DFT results

With DFT-r2SCAN, we obtain for a periodically ordered alloy containing 1 Y_Al per 6 Al lattice sites in aluminum nitride AlN [P6$_{3}$mc] (B4 parent lattice, cell formula Al$_{5}$YN$_{6}$, cell symmetry P31m, total charge 0, tensile axis [0001], uniaxial stress conditions) a minimum Al–N distance at maximum stress among atoms that are neighbors in the unstrained crystal of 1.87 Å, a length of the longest original Al–N bond at the stress maximum of 2.26 Å, a minimum Y–N distance at maximum stress among atoms that are neighbors in the unstrained crystal of 2.23 Å and a length of the longest original Y–N bond at the stress maximum of 2.44 Å.